* ZnMg<sub>4</sub>S<sub>2</sub>Se<sub>3</sub> (Imm2), under biaxial strain of -1.5% in the (001) plane: DFT (r2SCAN) lowest optical phonon at the zone centre (negative if imaginary) 48.60 cm⁻¹, mean electronic relative permittivity 4.396, long-wavelength refractive index (mean over directions) 2.097
* Mg3ZnSi4As8 (P1): PET-MAD-S 1.6 (machine-learned potential) transverse speed of sound in a polycrystal 2.961 km/s, elastic Debye temperature 344.7 K